First-principles data

rev-vdW-DF2 run on CCHCHC(O)CHC on Mo(110) finished: shortest bond from adsorbate C to surface Mo = 2.07 Å, shortest bond from adsorbate O to surface Mo = 2.09 Å, longest C-C bond length within the adsorbate = 1.47 Å, C-O bond length within the adsorbate = 1.38 Å